Computed values

## isolated Hf adatom on Ir(111) at an A step (square microfacet)
r²SCAN+rVV10 results
step attachment energy at the ascending step edge, relative to the terrace (negative if bound to the step): -1.529 eV

## carbon (space group Fd-3m), C-Mg pair (C_i–Mg_C), charge -1, spin 1/2, about Cs symmetry, nucleus: C with 4 C at 1.41 to 1.60 Å and 1 Mg at 2.31 Å, 1.41 Å from the atom with the most spin
r²SCAN on HSE06 geometries results
atomic spin population (Voronoi partitioning): -0.008 electrons

## amorphous In-Ga-Zn-O (In:Ga:Zn = 2:1:1), In atom (bonded to 6 O at 2.05 to 2.60 Å), pristine, quenched model 8
r²SCAN with semicore states results
remark: such values missed their lab check, which had only other elements; a learned potential made the glass
¹¹⁵In quadrupolar coupling constant C_Q: -224 MHz

## amorphous InZnO_x (In/Zn = 2/1), O atom (bonded to 4 In and 1 Zn; to 3 In and 1 Zn without the defect; 2.90 Å from the defect) at an O vacancy with one H 3.8 Å away (charge -1; as H on metal; the missing O was bonded to 3 In and 1 Zn; the metals nearest to the vacant site are Zn at 1.8 Å, In at 1.8 Å, In at 2.2 Å, Zn at 2.9 Å and In at 3.2 Å)
DFT-r2SCAN results
remark: not checked against measurements; a learned potential made the glass; it may ionize in a larger cell; metals trap two of the electrons, and in HSE06 such forms are almost never as stable as charge +1; without the cell's charged background, about 0.2 eV higher per unit of positive charge; with the core hole its sign may differ
initial-state chemical shift of the O 1s binding energy from its mean in the defect-free film: 0.19 eV
initial-state O 1s core-level shift (CLS) from the same atom's binding energy in the pristine structure: 0.06 eV

## GaAs(110) surface carrying 11.8 adsorbed bromine atoms per nm², with no adsorbates beforehand, reaction Br(g) → Br(surface), cell area 1.35 nm²
RPBE//r²SCAN+rVV10 results
remark: r2SCAN+rVV10 missed its lab check on metals; a rebuilt layer, which a real surface needn't reach
integral reaction energy at this coverage, averaged from zero coverage: -2.09 eV

## cubic Y2O3 (space group Ia-3), F on O's site next to N on O's site, charge +1, spin 1/2, about C1 symmetry, nucleus: F with 4 Y at 2.33 to 2.53 Å, part of the defect, 2.96 Å from the atom with the most spin
r²SCAN on HSE06 geometries results
atomic spin population (Voronoi partitioning): 0.000 electrons

## AlGa7As8 (space group F-43m), Re-for-Ga substitution (Re_Ga), atomically ordered alloy, substitution at the 4a Wyckoff site, 4 neighbouring As atoms, average site–As distance 2.46 Å
r²SCAN with HSE06 band edges results
ZPL position for electron capture by a center of charge +1: 1.16 eV
structural relaxation energy after a defect of charge +1 captures an electron: 0.08 eV
emission linewidth at 300 K for electron capture by the +1 charge state: 0.15 eV

## non-crystalline Al2O3 carrying 7.2 OH per nm² of surface, C atom (bonded to H, 2 C and Zr; one of 5 alike) of intact adsorbed ZrCp(NMe2)3, coverage = 0.45/nm2
r²SCAN ΔSCF on r²SCAN+rVV10 geometries results
remark: its lab check passed, but had no case like this; one small patch, and a learned potential made the glass; the surface is metastable, as it has a lower form; at best metastable, as a reacted form is lower; a bond of the surface opens
BE(C 1s) relative to E_vac of the surface prior to adsorption (single-line experimental calibration): 290.25 eV

## MgO (space group Fm-3m), Rh on Mg's site, net spin 0 μB at charge +1 and 1 μB at charge 0
DFT-HSE06 results
remark: such energies were too low in their lab check
Eem for electron capture at q = +1 (vertical, if radiative): 1.13 eV
vertical defect-to-conduction-band transition energy, initial charge 0: 4.39 eV
vertical photoluminescence energy for hole capture at charge 0: 2.15 eV
vertical photoionization energy for hole emission from charge state +1: 5.41 eV

## reaction Al(CH3)3* → Al(CH3)2* + CH3* on Al-terminated γ-TiAl(110) precovered with 17.5 F per nm², A = 1.37 nm²
harmonic transition-state theory on optB88-vdW//rev-vdW-DF2 results
remark: the same calculation in rev-vdW-DF2 missed its lab check on clean surfaces' barriers; the surface itself rearranges; an adsorbed state may be short-lived; the layer has a lower arrangement that the search missed; the barrier may be too high, as the path starts above the reactants' lowest state; the search may have missed a lower arrangement of the layer; may include a further rebuilding of the surface
log10 k_fwd (s⁻¹) at 200 °C: 4.6
log10 k_fwd (s⁻¹) at 300 °C: 5.9
log10 k_fwd (s⁻¹) at 400 °C: 6.8

## beta-trisilicon tetranitride (space group P63/m), Ti-Al pair (Ti_Si–Al_Si), in the q = -1 charge state
DFT-r2SCAN results
remark: such values missed their lab check
initial-state N 1s BE shift vs. pristine bulk (one atom, 2.9 Å from defect center): -1.34 eV
initial-state N 1s BE shift vs. pristine bulk (one atom, 3.0 Å from defect center): -1.36 eV
initial-state N 1s BE shift vs. pristine bulk (one atom, 3.1 Å from defect center): -0.88 eV
initial-state Si 2p BE shift vs. pristine bulk (one atom, 3.6 Å from defect center): -0.69 eV
initial-state Si 2p ΔBE referenced to the defect-free host (1 atom, distance to defect center 3.9 Å, algebraic minimum over 2 nonequivalent sites at that distance): -0.73 eV
initial-state Si 2p core-level binding energy shift relative to the pristine crystal for an atom 3.9 Å from the defect center (higher value of 2 inequivalent site types at that distance): -0.53 eV

## Si2N2O on Si(001), Si dangling bond (backed by three Si, a centre of the Pb family) near the interface, 0.8 Å into the Si from interface 1, total charge 0, reaction: Si• + HF → Si-F + H
LC-ωPBE results
remark: one path at one site in one model; an end point may not be fully relaxed; not checked against measurements
reaction energy from isolated reactants to isolated products: 0.43 eV

## 4-atom In nanocluster on the clean (10-10) face of wurtzite-type ZnO, lowest-energy geometry found, no chemical reaction with the support
r²SCAN+rVV10 results
remark: this method missed its lab check
island binding energy per atom with respect to well-separated adatoms (> 0 if bound): 0.10 eV
energy cost of splitting off one atom as an isolated adatom: 0.35 eV
energy released per atom on forming the adsorbed cluster from free gas-phase atoms (positive if exothermic): 2.44 eV
ΔE of fission into supported clusters of size 2 and 2: 0.78 eV

## non-polar Pbcn phase of Hf0.5Zr0.5O2, on a (101) polar-phase template at +2% epitaxial strain, in its own energetically favored orientation, one Hf16Zr16O64 quasirandom configuration
HSE06 on r²SCAN+rVV10 geometries results
remark: not checked against measurements
calculated bandgap: 6.41 eV

## HfO2 (Pca2₁) doped with Sn at 6.25% of the cation sublattice, biaxially strained (-2%) (111) film, single Hf30Sn2O64 SQS, coherent polarization reversal through the tetragonal structure
DFT (LDA) results
remark: not checked against measurements
ferroelectric switching energy barrier: 63.6 meV per formula unit
energy difference between the reversed and initial states at fixed dopant positions: -2.6 meV per formula unit
ferroelectric polarization Ps along c, half of the total reversal 2P_s: 59.6 μC/cm²

## tantalum diboride (space group P6/mmm), vacancy-mediated Ni diffusion, occupying the Ta lattice site, associated with a missing Ta atom
DFT-r2SCAN results
QTAIM (Bader) net atomic charge of Ni at the saddle point: 0.05 e
magnetic moment of Ni at the transition state: 0 μ_B
relaxation volume at the saddle point: 0.7 Å3
shortest Ni–B separation in the transition-state geometry: 2.04 Å
shortest Ni–Ta separation in the transition-state geometry: 2.53 Å

## hafnium zirconate (space group Pc), Y-N pair (Y_Hf–N_O), polar orthorhombic phase, Hf and Zr in alternate (001) planes, charge +3, spin 1/2, on the O site with 2 Hf and 1 Zr at a mean 2.11 Å, about C1 symmetry, nucleus: Zr with 6 O at 1.99 to 2.24 Å and 1 N at 2.26 Å, 2.26 Å from the atom with the most spin
r²SCAN on HSE06 geometries results
remark: the isotropic part is numerically unsure by about 3 MHz; the isotropic part lacks core polarization; in a test radical the isotropic part was over 25% off the all-electron value
a_iso(⁹¹Zr): 9.43 MHz

## ZnO in the flat-layer P6_3/mmc-type hexagonal structure (planarity imposed), 25% of cation sites occupied by Cd, on a wurtzite-phase (0001) template at -3% epitaxial strain, single quasirandom Zn36Cd12O48 supercell
DFT (LDA) results
remark: not checked against measurements
a-axis lattice parameter: 3.180 Å
unit-cell dimension along the c axis: 5.641 Å

## N dangling bond (backed by two Si) with added H near the interface of Si3N4 on the polar faces of Al0.25Ga0.75N, N-face (000-1) Al0.25Ga0.75N/a-Si3N4 interface 2, 1.8 Å into the Si3N4
HISS results
remark: one site in one model; shallow levels aren't counted; a lower structure may be missing
charge state stable throughout the band gap of Al0.25Ga0.75N: 0.00 e

## GaF3(01-12) surface at a six-coordinate site, reaction Ga* + F* + CH3OH(g) → Ga(OCH3)* + HF(g) at a top Ga atom (originally bonded to 6 F), cell area 2.01 nm²
rev-vdW-DF2//r²SCAN+rVV10 results
remark: not checked against measurements; a state may be metastable
ligand uptake energy (negative = exothermic): -0.27 eV

## N_1 on Zn(0001)
r²SCAN+rVV10 results
remark: not checked against measurements
adatom binding energy relative to the free atom (negative = bound): -3.717 eV

## SiO2 (nitrided) on SiC (4H polytype, polar planes), C atom (bonded to 1 H at 1.10 Å and 3 Si at 1.90 to 2.15 Å; 2.2 Å from the defect's centre; 0.9 Å into the amorphous SiO2 from the interface at the Si face (0001) of 4H-SiC) at an O vacancy (charge +1; spin moment 1 μB; 2.0 Å into the amorphous SiO2 from the interface at the Si face (0001) of 4H-SiC) in a stack
HSE06 ΔSCF results
remark: atoms' shifts narrowly missed their lab check; one small model of the interface; the mean of any spin-split line; atoms move off their sites; the carrier is trapped on other atoms nearby; includes this model's interface dipole
C 1s core-level shift relative to the mean binding energy inside defect-free 4H-SiC: 0.86 eV

## SiO2(101) (α-cristobalite, 4.9 single silanols/nm²), reaction O-AlCl2* + H2O2 → O-AlCl(OOH)* + HCl (co-reactant's ligand exchange; following O-H* + AlCl3 → O-AlCl2* + HCl; the grafted Al is bonded to one O and one OH of the surface), simulation cell of area 1.63 nm²
HSE06-D3(BJ)//r²SCAN+rVV10 results
remark: not checked against measurements
energy of adsorption of the unreacted species (exothermic taken as negative): -0.90 eV
E_rxn (non-interacting reactants to non-interacting products): 0.33 eV
net energy change for adsorption plus surface reaction, starting from separated reactants and excluding product desorption: -0.10 eV
desorption energy of the gas-phase product: 0.44 eV

## V_O + N near the interface of o-Hf0.5Zr0.5O2(100) on amorphous Al2O3, 0.7 Å from interface 1 on the amorphous Al2O3 side
DFT-HSE06 results
remark: one site in one model; the passivant doesn't stay bonded at the defect
total spin magnetization in charge state +4: 1 μ_B
closest-neighbor bond length of the N atom, to O, charge state +4: 1.353 Å
q_IAO(N), charge state +4: 0.15 e
largest Hirshfeld-projected spin on any one atom, an N atom, charge state +4: 0.62 μ_B